crystal	space group	system	method	remark	⁴⁷Ti isotropic hyperfine coupling constant [MHz]	dipolar hyperfine constant T for ⁴⁷Ti (A∥ = a_iso + 2T) [MHz]
rutile TiO2	P42/mnm	Pd on Ti's site, charge +1, spin 1/2, about C1 symmetry, nucleus: Ti with 6 O at 1.80 to 2.16 Å, 2.16 Å from the atom with the most spin	PBEsol on HSE06 geometries	hardly checked against measurements for such a metal; a lower, rearranged state exists	1.57	-0.09